First-principles data

compound, symmetry, theory, result
Ba₈Sb₅Cl, #82, r2SCAN+rVV10, mean Bader basin volume (Ba) 31.0 Å³; mean Bader basin volume (Sb) 55.0 Å³; mean Bader basin volume (Cl) 38.5 Å³
BaCa(SO4)2, P-3m1, r²SCAN, mean Bader basin volume (Ba) 24.3 Å³; mean Bader basin volume (Ca) 12.3 Å³; mean Bader basin volume (S) 3.5 Å³; mean Bader basin volume (O) 17.1 Å³